## rs-MgO (16-f.u. supercell, 2 Mg replaced with Be), SG Cm, 1 SQS, stress = 0, pseudocubic a ≤ b ≤ c
r²SCAN+rVV10 results
remark: not checked against measurements
lattice constant a: 4.163 Å
b-axis lattice constant: 4.163 Å
unit-cell dimension c: 4.179 Å
volume per formula unit: 18.11 Å^3
largest absolute difference between a cell angle and 90°: 0.6 °